Simulation summary

At the DFT (r2SCAN) level, Ga4La3Zn7 in C2/m shows a closest Zn–Ga contact distance of 2.56 Å, a closest Zn–Zn contact distance of 2.57 Å and a closest La–Zn contact distance of 3.13 Å. According to DFT (r2SCAN), AlCr4Ta in F-43m has a closest Cr–Cr contact distance of 2.38 Å, a closest Cr–Al contact distance of 2.81 Å and a closest Ta–Cr contact distance of 2.82 Å.